formula, space group, case, method, remark, result
SnAlS2, "I4/mcm, #140", -, PET-OMat-S (machine-learned potential), without LO-TO splitting, highest zone-center phonon frequency 466 cm-1
Zn2HgBeTe4, "I-4, #82", "gallium at the zinc position (site 2 of 2), substitution level 1/10", PET-OMat-S (machine-learned potential), -, substitution energy 0.70 eV
θ-tantalum nitride, -, "rhenium at the tantalum position, substitution level 1/18", r2SCAN+rVV10, -, density of states within about 0.4 eV of the Fermi level 0.138 states/eV per atom
TiHfSi(100) slab, "P4/nmm, #129", 11.2 Å thick film, DFT-PBEsol, -, density of states within about 0.2 eV of the Fermi level 1.059 states/eV per atom